DFT results

## MgY2HfO6 (space group R-3)
r²SCAN results
lowest optical phonon at the zone centre (negative if imaginary): 119.4 cm⁻¹
mean lattice thermal conductivity at 300 K: 3.677 W/(m K)
lattice thermal conductivity across the c axis at 300 K: 4.453 W/(m K)
lattice thermal conductivity along the c axis at 300 K: 2.126 W/(m K)
mean lattice thermal conductivity at 300 K with a single isotope of each element: 3.682 W/(m K)